Simulation summary

| crystal | case | theory | result |
|---|---|---|---|
| gaseous Mo(EtCp)(CO)2(NO)⁺ | doublet, cation of: dicarbonyl(ethylcyclopentadienyl)(nitrosyl)molybdenum | ωB97X-D3(BJ) | minimum Mo–C distance between central atom and ligand 2.110 Å; largest Mo–C separation between centre and ligand 2.347 Å; R_Mo–N 1.804 Å; angle between two Mo–C bonds 97 degrees; smallest C-Mo-EtCp angle 121 degrees; largest C-Mo-EtCp angle 122 degrees |
| gaseous MoCp2Cl | name: chlorobis(cyclopentadienyl)molybdenum | ωB97X-D3(BJ) | minimum Mo–C distance between central atom and ligand 2.250 Å; largest Mo–C separation between centre and ligand 2.315 Å; R_Mo–Cl 2.402 Å; Cl–Mo–Cp(centroid) angle 108 degrees; angle subtended at Mo by the centres of the cyclopentadienyl rings 144 degrees |